{"compound": "VFeRuAl", "space_group": "F-43m", "system": "electrons", "method": "r2SCAN+SOC", "remark": "The undoped crystal's own electrons and holes change the coefficient by 10 μV/K or more up to 10²⁰ per cm³ at 300 K, up to 10²⁰ at 600 K and up to 10²¹ at 900 K, and the second set's often at heavier doping and lower temperature too. Those values hang on the overlap, and on giving electrons and holes the same relaxation time. HSE06 gives these bands a gap of 0.71 eV", "Seebeck coefficient at 600 K (doping 1e+18 per cm³) [μV/K]": -8, "Seebeck coefficient at 600 K (doping 1e+19 per cm³) [μV/K]": -10, "Seebeck coefficient at 600 K (doping 1e+20 per cm³) [μV/K]": -22, "Seebeck coefficient at 600 K (doping 1e+21 per cm³) [μV/K]": -56}